Simulation summary

HfPdAuIn (space group F-43m) by r²SCAN → E_f -0.59 eV atom⁻¹
hexagonal Ta6NiSn2 (space group P-62m) by r²SCAN → E_f -0.04 eV atom⁻¹